Computed values

Task: estimate the optB88-vdW//rev-vdW-DF2 result for H elimination from cyclo[C(CH3)CH2CH2CHCH]* giving MeCpH* + H* on Rh(100) (MeCpH: 1-methylcyclopentadiene) (remark: not checked against measurements).
Answer: reaction energy with each species adsorbed separately -0.39 eV

Q: What does RPBE//r²SCAN+rVV10 give for the etch step (*C)2SiF2 + HF(g) + H2O(g) → (*C)SiF3 + *CH + H2O(g) (HF breaking the Si-C back bond, with H2O as the proton's relay; once the site has reacted with 1 HF) on H-terminated 4H-SiC(0001) (one H per surface Si atom) (periodic slab with a lateral area of 0.98 nm²) (remark: not checked against measurements; on the hexagonally stacked one of this polytype's two terraces)?
A: The reaction energy from separated reactants to separated products at the most favorable site found is -0.50 eV.

Task: estimate the rev-vdW-DF2 result for the reaction CH3OH* → CH3* + OH* on Ru(0001) precovered with 1.3 dmpd per nm² (1.59 nm² cell, dmpd: 2,4-dimethylpentadienyl) (remark: not checked against measurements).
Answer: reaction energy with each species adsorbed separately -0.80 eV

Task: estimate the rev-vdW-DF2//r²SCAN+rVV10 result for the reaction O-H* + Si2Cl6 → O-Si(SiCl3)Cl2* + HCl (first ligand exchange; SiCl3 = trichlorosilyl) on (-111) surface of monoclinic HfO2, hydroxylated with 2.3 terminal and 2.3 bridging OH plus 2.3 H2O per nm² (periodic cell with a 1.31 nm² cross section) (remark: not checked against measurements; other bonds change too).
Answer: overall reaction energy ΔE (isolated reactants → isolated products) -0.59 eV, ΔE (separated reactants → adsorbed products, before desorption) -1.11 eV and volatile by-product desorption energy 0.51 eV

Q: What does rev-vdW-DF2 on r²SCAN+rVV10 geometries give for the reaction Ta-O + H2S → Ta-SH + H-O of one molecule with one Ta-O bond in amorphous Ta2O5 (at one 1.87 Å bond picked as typical, with the attacked Ta bonded to 6 O, and the leaving O to 2 Ta at an angle of 135° to the bond) (remark: the same calculation in r2SCAN+rVV10 missed its lab check on reaction energies; a learned potential made the glass; other bonds change too; the search is unsure in glasses with a metal; the molecule splits at another bond first; the attacked bond doesn't fully break)?
A: The ΔEr with respect to the isolated gas molecule and the empty glass host (exothermic if < 0) is 1.46 eV.

Q: What does rev-vdW-DF2//r²SCAN+rVV10 give for the etch step (*Ge)2GeF2 + F(g) → (*Ge)GeF3 + *Ge• (F• breaking the Ge-Ge back bond; once the site has reacted with 1 HF) on Ge(111) covered by 1 ML H (one per top Ge atom) (lateral cell area of 1.25 nm²) (remark: not checked against measurements)?
A: The ΔE_rxn (separated reactants → product, most favourable site found) is -3.64 eV.

Q: What does r²SCAN+rVV10//rev-vdW-DF2 give for the dissociation of adsorbed SiBr3CH3 into adsorbed SiBr3 and CH3 on Si-terminated ZrSi2(021) (lattice parameters c < a < b) (remark: not checked against measurements)?
A: The reaction energy with each species adsorbed separately is -1.32 eV.

Q: What does rev-vdW-DF2 give for the SiIOCH(CH3)2(a) → SiOCH(CH3)2(a) + I(a) step on the C49-TiSi2(021) slab terminated by Si (bulk cell with a < c < b) (remark: not checked against measurements)?
A: The reaction energy with each species adsorbed separately is -0.76 eV.

Task: estimate the rev-vdW-DF2 result for the reaction ZrCp2Cl* + AlH3Cl* → ZrHCp2Cl* + AlH2Cl* on Al-terminated D023-ZrAl3(110) (remark: this method puts whole depositions too far uphill).
Answer: reaction energy with each species adsorbed separately -0.51 eV

Task: estimate the rev-vdW-DF2 result for breakdown of Al(CH3)ClF already adsorbed on Al/Ru-terminated RuAl(110) into AlClF* and CH3* (remark: this method puts whole depositions too far uphill).
Answer: reaction energy with each species adsorbed separately -0.07 eV

Q: What does rev-vdW-DF2 give for the reaction Cu(CH3CH(CH2)CH3)* → Cu(CH3C(CH2)CH3)* + H* on Al/Cu-terminated θ-CuAl2(101) (remark: this method puts whole depositions too far uphill; a bond is so stretched that an adsorbate may be little more than its pieces)?
A: The reaction energy with each species adsorbed separately is 0.13 eV.

Task: estimate the RPBE//rev-vdW-DF2 result for the C–N cleavage step CN(ad) → C(ad) + N(ad) on Ir(111) initially covered with 5.8 × 10¹⁴ N atoms per cm² (simulation cell of 1.03 nm² in the surface plane) (remark: not checked against measurements).
Answer: reaction energy with each species adsorbed separately 1.50 eV